Computed values

hexagonal HgSbTe2 in No. 187 by MACE-MPA-0 (machine-learned potential) → ΔHf 0.01 eV per atom
monoclinic ordered Hf0.5Zr0.5SiO4 in No. 6, neutral O self-interstitial, 24 atoms per supercell by DFT (PBE) → maximum displacement of a host atom from its unrelaxed position 1.266 Å